First-principles data

Q: What does AM05 give for the ScAgCuIn (110) surface in F-43m, no. 216 (thickness t = 13.8 Å)?
A: The density of states within about 0.2 eV of the Fermi level is 0.543 states/eV per atom.

Task: estimate the GGA-PBEsol result for the LaIrGe2Si (100) surface in I4mm, no. 107 (thickness t = 6.6 Å) (remark: doubtful).
Answer: density of states within about 0.2 eV of the Fermi level 0.430 states/eV per atom